Calculations on a Ga adatom on W(100) with transition-state theory on PBEsol with r2SCAN+rVV10's prefactor (remark: the same calculation in r2SCAN+rVV10 missed its lab check on barriers) yield a single-path hopping rate in the most favourable direction at 25 °C of 1.9e-09 s⁻¹, a single-path hopping rate in the most favourable direction at 100 °C of 3.9e-05 s⁻¹, a single-path hopping rate in the most favourable direction at 250 °C of 3.2 s⁻¹ and a single-path hopping rate in the most favourable direction at 400 °C of 1700 s⁻¹.
With PBEsol on HSE06 geometries, we obtain for a Ga dangling bond (backed by three N) (charge 0; spin moment 1 μB; 0.8 Å into the GaN from the interface at the Ga face (0001) of GaN; nearest its centre are Ga at 0.0 Å, N at 2.0 Å and N at 2.0 Å) in a stack of Al2SiO5 on GaN(0001) (remark: atoms' shifts narrowly missed their lab check; one small model of the interface) a defect-induced initial-state Ga 2p core-level shift for one atom 0.0 Å from the defect center of 0.18 eV, a defect-induced N 1s BE shift without final-state effects (one atom 2.0 Å from the defect center, 3rd highest signed value of the 3 site types there) of -0.09 eV, an initial-state N 1s core-electron binding energy shift (ΔCEBE) induced by the defect on one atom lying 2.0 Å from its centre, the 2nd of 3 classes at that radius from highest to lowest value of 0.08 eV, an initial-state ΔBE(N 1s) due to the defect (single atom, highest ΔBE of 3 site types 2.0 Å from defect center) of 0.18 eV, a defect-induced initial-state O 1s core-level shift for one atom 3.1 Å from the defect center of 0.28 eV and a defect-induced Ga 2p BE shift without final-state effects (mean of 3 atoms 3.2 Å from the defect center, lower signed value of the 2 site types there) of -0.01 eV.
Calculations on the reaction Si-O + H2 → Si-H + H-O of one molecule with one Si-O bond in amorphous-phase MgSiO3 (at one 1.56 Å bond picked for a low transition state, with the attacked Si bonded to 4 O, and the leaving O to 1 Si and 1 Mg at an angle of 144° to the bond) with r2SCAN+rVV10 (remark: a learned potential made the glass; the attacked bond doesn't fully break) yield a zero-point vibrational energy (ZPVE) correction to the saddle-point energy relative to the free molecule and the gas-free glass of 0.10 eV and a ZPE correction to ΔE_rxn (relative to the separated gas molecule and glass) of 0.25 eV.
Calculations on cleavage of Si3H8* into SiH3SiH2SiH2* + H* on a tetragonal WSi2(112) slab terminated by Si and pre-covered by 4.8 CH3 per nm² (1.24 nm² cell) with RPBE//rev-vdW-DF2 (remark: not checked against measurements) yield an energy of reaction with all species adsorbed separately of 0.85 eV.